{"compound": "ThGeS3", "space_group": "Pnma, orthorhombic", "method": "r2SCAN+rVV10", "calculated bandgap energy [eV]": 1.82}
{"compound": "Ba3MnFeO5(OH)2", "space_group": "P1, triclinic", "method": "r2SCAN+rVV10", "calculated bandgap energy [eV]": 0.00}
{"compound": "LiFeSe2", "space_group": "R3m, rhombohedral", "method": "r2SCAN+rVV10", "calculated bandgap energy [eV]": 0.54}
{"compound": "Li5Ba2Sb3", "space_group": "R3m, rhombohedral", "method": "HSEsol", "calculated bandgap energy [eV]": 1.22}